DFT (r2SCAN) predicts that Nd(OH)3 (P63/m) has an average on-site force constant of Nd of 238 N/m, an average on-site force constant of O of 362 N/m and an average on-site force constant of H of 283 N/m. r2SCAN + spin-orbit coupling gives MgIn2Te2Se2 (C2, No. 5) a thermoelectric power of the undoped crystal along its lowest-resistivity direction at 900 K of -72 μV/K, an intrinsic Seebeck coefficient along the second most conductive axis at 900 K of -616 μV/K and a thermoelectric power of the undoped crystal along its least conducting principal axis at 900 K of -790 μV/K.